DFT results

Q: What does HSE give for the (111) surface of cubic tantalum dihydride (space group #225) (5.2 Å film)?
A: The calculated band gap is 0.00 eV.

Task: estimate the r²SCAN result for La substituting for Eu in EuAg5 (space group P6/mmm) (1 in 6).
Answer: ΔE_sub 0.17 eV